Simulation summary

Al on Ti's site next to Mg on Ti's site in rutile TiO2 (P42/mnm) (charge 0, spin 1/2, about C1 symmetry, nucleus: Mg with 6 O at 1.99 to 2.29 Å, part of the defect, 2.98 Å from the atom with the most spin) was studied in HSE (remark: a lower, rearranged state exists), where its quadrupole coupling eQVzz/h of ²⁵Mg equals 8.68 MHz, its field-gradient asymmetry η equals 0.24, its net spin on the atom (in its Voronoi cell) equals 0.006 electrons, its net p spin on the atom (in its PAW sphere) equals 0.001 electrons and its net d spin on the atom (in its PAW sphere) equals 0.001 electrons. Within HSE, the vacancy-gallium pair (V_Mg–Ga_Mg) in MgO (charge +1, spin 1, about C2v symmetry, nucleus: Mg with 6 O at 2.06 to 2.14 Å, 2.14 Å from the atom with the most spin, mean of 4 alike) is found to have a quadrupole coupling eQVzz/h of ²⁵Mg of 2.49 MHz, a field-gradient asymmetry η of 0.70, a net spin on the atom (in its Voronoi cell) of -0.005 electrons, a net s spin on the atom (in its PAW sphere) of -0.001 electrons, a net p spin on the atom (in its PAW sphere) of -0.001 electrons and a net d spin on the atom (in its PAW sphere) of -0.001 electrons.